Compound; Case; Method; Remark; Result
initially bare Ru(0001), after adsorbing 4.0 Br per nm²; 0.76 nm² cell; r2SCAN+rVV10; from a provisional projection; "mean ICOHP per Br–Ru bond for Br adsorbed in an fcc hollow and coordinated to 3 Ru -1.73 eV; mean Br–Ru bond index ICOBI at the fcc adsorption site (added Br coordinated by 3 Ru) 0.28"
Rh⁻ + S channel of DEA to gaseous RhS; -; CCSD(T)//ωB97X-D3(BJ); "not checked against measurements; some of this molecule's thresholds have a large triples correction; an atom's spin-orbit lowering may be too small"; thermodynamic energy threshold E_thr at 0 K 2.41 eV
decomposition of adsorbed Mo(HBr)NBr to adsorbed MoNBr and HBr over the Mo/N-terminated (001) surface of β-Mo2N; -; rev-vdW-DF2; this method missed its lab check; E_a from the adsorbed reactant 0.23 eV
gaseous WCl5(thf); thf: tetrahydrofuran; PBE0-D3(BJ); -; "minimum W-Cl distance from the central atom to a ligand 2.258 Å; longest W-Cl bond length, centre to ligand 2.311 Å; r(W-O) between the central atom and the ligand 2.141 Å; partial charge on the central W from IAO population analysis 1.31 e; Bader charge of the central W atom 2.43 e"